Calculated properties

Calculations on KSe3 [C2] with an independent-particle absorption spectrum (r2SCAN+rVV10, shifted to HSE06's gap) yield a long-wavelength birefringence in the independent-particle approximation of 0.857, a spread in the absorption edge across light polarizations of 0.50 eV, a long-wavelength refractive index (IPA) of 2.73, an ion-clamped dielectric constant within the independent-particle approximation (IPA) of 7.47, a theoretical maximum solar cell efficiency for a film 100 nm thick of 21.4 % and a calculated offset of the absorption edge above Eg of 0.06 eV.
With DFT-r2SCAN, we obtain for ordered ZnSn0.5Si0.5As2 [I-4] a density of 5.14 g cm⁻³, an energy above the lowest-energy combination of other phases of 7 meV atom⁻¹ and a cohesion energy of 3.06 eV/atom.
Calculations on Bi2PtTe4 [R-3m] with r2SCAN+D4 yield a density of 8.85 g cm⁻³, an energy above the lowest-energy combination of other phases of 157 meV atom⁻¹ and a total density of states (TDOS) at EF of 0.609 per eV per atom.
Calculations on ScMgAl2 [P4/mmm] with DFT-r2SCAN yield an E_form of -0.4 eV/atom.
With r2SCAN+U with the gap of HSE06, with independent particles, we obtain for FeIr3O6 [R3] an Im(ñ) of the film at 365 nm of 1.52 and an index of refraction of the film at 365 nm of 3.19.
Calculations on Zn6GeO8 [P-42m] with DFT-r2SCAN yield a bulk modulus B of 123 GPa.
Calculations on LiVS2 [P6_3/mmc] (temperature: 300) with Boltzmann equation in r2SCAN (remark: without scattering by spins) yield a BTE-calculated mean phonon thermal conductivity κph at 300 K using the r²SCAN functional of 12.45 W/(m K), a lowest directional κL at 300 K (r2SCAN) of 3.53 W/(m K) and a κph anisotropy (most conductive over least conductive direction) at T = 300 K in r2SCAN of 4.8.
Calculations on AuSi2P3 [Cc] (temperature: 300) with Boltzmann equation in r2SCAN+rVV10 yield a BTE-calculated mean phonon thermal conductivity κph at 300 K using the r²SCAN functional of 7.01 W/(m K), a lowest directional κL at 300 K (r2SCAN, phonon BTE) of 6.13 W/(m K), an anisotropy factor κ_lat(max)/κ_lat(min) at T = 300 K from the BTE with the r2SCAN meta-GGA of 1.27, an average phonon broadening relative to mode frequency at 300 K from the BTE with the r2SCAN functional of 1.09 % and a relative coherence contribution to the lattice thermal conductivity at 300 K (BTE, r2SCAN) of 1.90 %.